DFT results

Interstitial O in wurtzite AlN [P63mc] (charge -2, no free-carrier scattering, 1e20 defects/cm³, averaged over directions) was studied in HSE06 (partly with r2SCAN force constants) + T-matrix and Boltzmann transport (remark: the same calculation in r2SCAN missed its lab check on dopants that give free carriers; the defect's scattering is probably a little low), where its phonon thermal conductivity at 200 K equals 166 W/mK, its phonon thermal conductivity at 400 K equals 95.6 W/mK and its phonon thermal conductivity at 600 K equals 70.6 W/mK.
Within HSE06-D3(BJ)//r2SCAN+rVV10 with a ωB97M-V cluster correction, the reaction H2O(g) → OH* + H* (dissociative adsorption) at the two atoms of one dimer (bare Si and bare Si) on otherwise Cl-passivated Si(001)-(2 × 1) surface (computational cell spanning 2.36 nm^2) (remark: r2SCAN+rVV10 missed its lab check on barriers) is found to have an activation energy from the adsorbed state of 0.62 eV, an E(TS) − E(separated reactants) of -0.63 eV and a reverse barrier of 2.30 eV.
Within r2SCAN+rVV10, the reaction aniline → NHPh* + H* (by N-H scission, opening one of the surface's Si-Ge bonds) on Si0.5Ge0.5(100), with OH on each dimer's Si and H on its Ge, on alternate sides of the row (1.22 nm² cell) (remark: not checked against measurements; one random arrangement of the alloy) is found to have an adsorbed-product state energy with respect to the isolated reactants (with annealing of the surface) of -0.87 eV.
the gas-phase abstraction Al(N(CH3)2)3 + OH → Al(CH3NCH2)(N(CH3)2)2 + H2O was studied in ωB97M-V//ωB97X-D3(BJ), where its ΔH_rxn at 298 K equals -112.8 kJ/mol, its reaction free energy ΔG at 100 °C and 1 bar equals -123.2 kJ/mol, its reaction free energy ΔG at 200 °C and 1 bar equals -126.3 kJ/mol, its reaction free energy ΔG at 300 °C and 1 bar equals -129.4 kJ/mol and its reaction free energy ΔG at 400 °C and 1 bar equals -132.6 kJ/mol.
The reaction N-H* + HfCl4 → N-HfCl3* + HCl (first ligand exchange) on amorphous Si3N4 with 4.3 NH2 and 4.3 NH per nm² (1.16 nm² simulation cell) was studied in transition-state theory on rev-vdW-DF2//r2SCAN+rVV10 (remark: r2SCAN+rVV10 missed its lab check on barriers; a lower path may exist; its edge-sharing tetrahedra may be unusually reactive; one patch of a glass that a learned potential made; the products lie above the transition state), where its lg(k/s⁻¹), adsorbed state → TS, at 100 °C equals -0.5, its lg(k/s⁻¹), adsorbed state → TS, at 200 °C equals 2.5, its lg(k/s⁻¹), adsorbed state → TS, at 300 °C equals 4.4 and its lg(k/s⁻¹), adsorbed state → TS, at 400 °C equals 5.8.
A gold substitutional on carbon (Au_{C}) in 4H-silicon carbide [No. 186] (lattice site of multiplicity 2 and Wyckoff letter b, bonded to 4 Si, bond lengths averaging 1.88 Å) was studied in DFT-HSE06 (remark: spin-orbit coupling matters here, and is left out; less sure for a partly filled d or f shell; the host's gap may be too narrow), where its (0/−) thermodynamic transition level above the valence band edge equals 2.80 eV and its (0/−) thermodynamic transition level below the conduction band edge equals 0.34 eV.
Within RPBE//rev-vdW-DF2, Sc(acac)3 adsorbed on Sc/Si-terminated ScSi(010) (axes c < a < b) (acac: acetylacetonate) (remark: the same calculation in rev-vdW-DF2 missed its lab check; the program warned about an electronic state) is found to have a surface binding energy of the adsorbate, Eb (negative if bound) of -2.20 eV and a formation energy relative to Sc(s), CH₄(g), H₂O(g) and H₂(g) of 10.84 eV.
Within DFT-r2SCAN, S on O's site next to interstitial H in monoclinic HfO2 [P21/c] (charge +1, at a 3-fold site of O, C1 symmetry, atom: the defect's H, with 1 O and 1 Hf as neighbours) is found to have an Einstein wavenumber ν̃_E in the stiffest direction with the remaining atoms held fixed of 3459 cm-1, an Einstein wavenumber along the intermediate principal axis (all other atoms fixed) of 867 cm-1 and a lowest principal Einstein frequency of the atom with the rest of the lattice held fixed of 756 cm-1.
the electron-impact fragmentation of NbCl₂ gas into the cation NbCl⁺ and the atomic anion Cl⁻ was studied in r2SCAN-D4//ωB97X-D3(BJ) (remark: not checked against measurements), where its thermochemical onset at 0 K equals 8.73 eV.
A Ga atom (neighbours O at 1.91, 1.92, 1.94, 1.95 and 1.99 Å; nearest metal Ga at 2.92 Å; 2.41 Å from the defect) at interstitial H (charge +1; as a hydroxyl; nearest metals Ga at 2.4 Å, Ga at 2.4 Å, Ga at 2.7 Å, Ga at 2.8 Å and Ga at 3.0 Å) in amorphous In-Ga-O with In:Ga = 1:2 was studied in r2SCAN ΔSCF (remark: not checked against measurements; a learned potential made the glass; includes a lasting rearrangement of the glass; without the cell's charged background, about 0.2 eV higher per unit of positive charge), where its Ga 2p binding energy relative to the average for gallium in the defect-free film equals -0.15 eV.
Within harmonic transition-state theory on optB88-vdW//rev-vdW-DF2, loss of a C atom from CCHCH₂CC* to the Ir(111) surface, leaving CCH₂CHC* + C* (remark: the same calculation in rev-vdW-DF2 missed its lab check on barriers) is found to have a log10 k_fwd (s⁻¹) at 200 °C of -0.1, a log10 k_fwd (s⁻¹) at 300 °C of 2.2, a log10 k_fwd (s⁻¹) at 400 °C of 3.8 and a log10 kb (s⁻¹ per site, unit coverages) at 300 °C of 0.1.
the gas-phase dissociative ionization e⁻ + MoCl2(PMe3)2 → MoCl2(PMe3)⁺ + PMe3 + 2 e⁻ was studied in B2GP-PLYP-D3(BJ)//ωB97X-D3(BJ) (remark: not checked against measurements; a ground state's spin is unsure), where its thermochemical onset at 0 K equals 8.39 eV.
the gas-phase ion-pair formation e⁻ + tBuBr → tBu⁺ + Br⁻ + e⁻ (parent molecule: tert-butyl bromide) was studied in ωB97M-V//ωB97X-D3(BJ) (remark: not checked against measurements), where its thermochemical onset at 0 K equals 6.28 eV.
the aqueous cleavage of the Si-N bond of Si(OH)3-NHSiH3 (a cluster model of silicon nitride) by F⁻ (1 further explicit water, etchant at 1 mol/L, associative path) was studied in ωB97M-V/SMD//B3LYP-D4 (remark: this method missed its lab check; with so few waters the separated reactants lie too high, so the etchant seems too reactive), where its relative Gibbs energy of the pre-reactive complex (25 °C, separated reactants as zero) equals -13.4 kJ/mol, its ΔG_TS1 relative to the sum of the isolated reactants (Si–F bond making, T = 25 °C) equals 2.4 kJ/mol, its relative free energy ΔG of the adduct IM1 at 25 °C (separated reactants taken as zero) equals -13.8 kJ/mol, its ΔG(IM2) relative to isolated reactants (adduct, T = 25 °C) equals 33.9 kJ/mol and its free energy of the product complex with respect to the isolated reactants at 25 °C equals -26.4 kJ/mol.
Within ωB97M-V/SMD//B3LYP-D4 with 12 explicit outer waters, the ligand exchange [Pt(H₂O)₄]²⁺ + C₂H₄NO₂⁻ ⇄ [Pt(C₂H₄NO₂)(H₂O)₂]⁺ + 2 H₂O in aqueous medium (ligand, in any protonation state: glycinate) (remark: this method missed its lab check; the method's mean absolute error on like measurements is 1.8 log units) is found to have a common logarithm of the equilibrium binding constant at 25 °C of 16.9 and a standard molar Gibbs energy of reaction at 25 °C of -96.7 kJ/mol.
The reaction O-H* + Ru(EtCp)2 → O-Ru(EtCp)* + EtCpH (Ru(EtCp)2 = bis(ethylcyclopentadienyl)ruthenium) at a full inhibitor layer of butylphosphonic acid (bound by BuPO3H2 + OH* → PC4H10O3* + H2O; 3.4 per nm²) on amorphous SiO₂ with 4.1 OH/nm² (10 Pa gas pressure, 1.45 nm² cell) was studied in transition-state theory on ωB97M-V//r2SCAN+rVV10 (remark: not checked against measurements; from a constrained structure, not a true saddle; one patch of a glass that a learned potential made; the final products' energy is unknown; the slab has a lower form; with estimated vibrations), where its base-10 logarithm of the per-site net rate in s⁻¹ at 150 °C, assuming no competing reactions equals -86.8, its base-10 logarithm of the per-site net rate in s⁻¹ at 250 °C, assuming no competing reactions equals -70.8 and its base-10 logarithm of the per-site net rate in s⁻¹ at 350 °C, assuming no competing reactions equals -60.0.
the gas-phase reaction Ge(OEt)2 → GeH(OEt) + MeCHO was studied in transition-state theory on ωB97M-V (remark: not checked against measurements; the saddle lies below the separated products), where its lg(k∞/s⁻¹) at T = 200 °C equals -3.2, its lg(k∞/s⁻¹) at T = 300 °C equals -0.3 and its lg(k∞/s⁻¹) at T = 400 °C equals 1.7.
Within HISS, amorphous indium gallium zinc oxide (In:Ga:Zn = 1:4:1 in atomic ratio) with interstitial hydrogen (N = 174 atoms, sample 6) (remark: a learned potential made the glass; not checked against measurements) is found to have a conduction band minimum minus the (+1/-1) transition level from the lowest formation energy over sites in each charge state (only the hydride included for -1) of 0.01 eV and a defect level +1/-1 below EC (positive = below the CBM), with each charge state at its minimum-energy site of 0.25 eV.
the gas-phase ion-pair formation e⁻ + AlMe(tBu) → Al(tBu)⁺ + CH3⁻ + e⁻ was studied in r2SCAN-D4//ωB97X-D3(BJ) (remark: not checked against measurements), where its thermochemical onset at 0 K equals 8.94 eV.
Within LAK on r2SCAN geometries, a Ga atom (bonded to 4 O at 1.80 to 1.88 Å) in amorphous indium gallium zinc oxide with an atomic ratio of In:Ga:Zn = 3:1:2 (pristine, quenched model 5) (remark: such values missed their lab check; a learned potential made the glass) is found to have a NQCC C_Q for Ga-71 of 15.4 MHz.
An O atom (bonded to 2 In, 1 Ga and 1 Zn; 3.74 Å from the defect) at interstitial H (charge +1; as a hydroxyl; nearest metals Zn at 2.2 Å, Ga at 2.4 Å, In at 2.7 Å, Ga at 2.8 Å and In at 2.9 Å) in amorphous InGaZnO₄ was studied in DFT-r2SCAN (remark: such values missed their lab check; a learned potential made the glass), where its ¹⁷O QCC (C_Q) equals 2.76 MHz and its EFG tensor asymmetry equals 0.38.
gaseous Ni(O2CH) (name: (formato)nickel) was studied in CCSD(T)//ωB97X-D3(BJ) (remark: not checked against measurements), where its ionisation energy (vertical) equals 8.62 eV, its ionization energy (adiabatic) equals 8.42 eV and its EA (vertical) equals 0.73 eV.
NiCp adsorbed on Ni/Si-terminated NiSi(010) (axes b < a < c) was studied in rev-vdW-DF2, where its shortest adsorbate-to-substrate Ni–Si bond distance equals 2.21 Å, its shortest adsorbate-surface Ni-Ni bond length equals 2.53 Å, its shortest adsorbate-to-substrate C–Ni bond distance equals 2.15 Å, its shortest adsorbate-to-substrate C–Si bond distance equals 1.95 Å, its maximum C-C bond length within the adsorbate equals 1.52 Å and its maximum Ni-C bond length within the adsorbate equals 2.19 Å.
the asymmetric 27.8° grain boundary (2 -8 7)/(-10 4 1) (Σ13) in fluorite NiSi2 was studied in DFT-r2SCAN (remark: not checked against measurements), where its grain boundary energy (γgb) equals 1.08 J/m^2.